Computed values

We ran PBEsol on the band of the Si-O stretch of O bonded to Hf and Si (mixed with the Hf-O stretch of O bonded to Hf and Si; one mode per cell) at the reacting site before the step O-Hf(NEtMe)(OH)2* + H2O → O-Hf(OH)3* + HNEtMe (earlier: Hf(NEtMe)4 binds at O-H and loses NEtMe as HNEtMe, then H2O replaces the grafted group's NEtMe with OH, releasing HNEtMe (twice)) on α-cristobalite SiO2(101) with 4.9 single silanols per nm² (1.6 nm² cell) and found that its mean bond length ⟨r⟩ of the stretching bonds is 1.615 Å.
We ran PBEsol on the band of the Al-C stretch of CH3 bonded to Al and Ru (mixed with the Al-O stretch of O bonded to Al and three Ru; the higher in wavenumber of 2 such; one mode per cell) at the reacting site after the step AlMe3 → AlMe2* + Me* on Ru(0001) surface with a (2×2) overlayer of O in hcp hollows at 0.25 ML coverage (lateral cell size 1.0 nm²) (remark: the product may have lower forms) and found that its mean bond length ⟨r⟩ of the stretching bonds is 2.010 Å.
When the band of the Mo-F stretch of F bonded to Mo and W (4 modes per cell) at the reacting site after the step WF6 → WF5* + F* on clean (110) surface of molybdenum (lateral cell size 1.1 nm²) is calculated with PBEsol (remark: the product may have lower forms), the mean bond length ⟨r⟩ of the stretching bonds is 2.189 Å.
When the band of the O-H stretch of OH bonded to Ga and In (one mode per cell) at the reacting site after the step O-H* + O-SiH2(NHtBu)* → (O)2SiH2* + tBuNH2 (earlier: SiH2(NHtBu)2 binds at O-H and loses NHtBu as tBuNH2) on a-InGaZnO4 (6.9 OH/nm²) (lateral cell size 1.2 nm²) is calculated with r2SCAN+rVV10 (remark: one small patch, and a learned potential made the glass; the product may have lower forms), the mean bond length ⟨r⟩ of the stretching bonds is 0.965 Å and the Cartesian harmonic force constant k coupling the two atoms along their bond is 48.8 eV/Å².
When the band of the Si-N stretch of NH2 bonded to Si (mixed with the motion of the slab's own bonds; 6 modes per cell) at the reacting site before the step N-H* + HfBr4 → N-HfBr3* + HBr on β-Si3N4(0001) (NH2: 6.0 nm⁻², NH: 6.0 nm⁻²) (lateral cell size 1.5 nm²) is calculated with r2SCAN+rVV10, the mean bond length ⟨r⟩ of the stretching bonds is 1.728 Å and the Cartesian harmonic force constant k coupling the two atoms along their bond is 20.2 eV/Å².
We ran r2SCAN+rVV10 on the band of the O-H stretch of weakly hydrogen-bonded OH bonded to two Hf (one mode per cell) at the reacting site before the step O-H* + (O)2HfCl2* → (O)3HfCl* + HCl (earlier: HfCl4 binds at O-H and loses Cl as HCl, then the grafted group loses Cl as HCl to another O-H; one surface proton had also moved) on hydroxylated (001)-oriented monoclinic HfO2 surface with 7.6 × 10¹⁴ bridging OH/cm² (lateral cell size 1.1 nm²) and found that its mean bond length ⟨r⟩ of the stretching bonds is 0.962 Å, its Cartesian harmonic force constant k coupling the two atoms along their bond is 49.1 eV/Å² and its d(H···Cl) is 2.51 Å.
We ran PBEsol on the band of the Si-Si stretch of SiH3 bonded to Si (mixed with the Ge-Si stretch of SiH2 bonded to Ge and Si; one mode per cell) at the reacting site after the step Si2H6(g) → Si2H5* + H* (at two bonded surface atoms (bare Si and bare Ge)) on otherwise hydrogen-covered silicon (110) face (lateral cell size 1.3 nm²) (remark: the product may have lower forms) and found that its mean bond length ⟨r⟩ of the stretching bonds is 2.340 Å.
When the band of the symmetric C-H stretch of CH3 bonded to Si (2 modes per cell) at the reacting site before the step O-H* + O-SiMe2(NMe2)* → (O)2SiMe2* + HNMe2 (earlier: SiMe2(NMe2)2 binds at O-H and loses NMe2 as HNMe2) on hydroxylated (0001) surface of α-Al2O3 at a bridging OH coverage of 15.3 nm⁻² (lateral cell size 1.4 nm²) is calculated with PBEsol, the mean bond length ⟨r⟩ of the stretching bonds is 1.104 Å.